optB88-vdW//rev-vdW-DF2 run on dissociation step *Mo(CH2CHCHCH2)(CH2CHCHCH) → *Mo(CH2CHCHCH2) + *CH2CHCHCH on the (110) facet of Mo (remark: the same calculation in rev-vdW-DF2 missed its lab check) finished: activation barrier from the adsorbed reactant = 0.87 eV
RPBE//rev-vdW-DF2 run on Zn(C2H5)(hfac)* dissociation to Zn(C2H5)* + hfac* on the (0001) face of ruthenium, hfac: hexafluoroacetylacetonate (remark: the saddle has no imaginary mode on a rigid slab; the top lies below the separated reactants or products) finished: activation barrier from the adsorbed reactant = -0.08 eV, energy of the transition state relative to the gas-phase reactant = -0.21 eV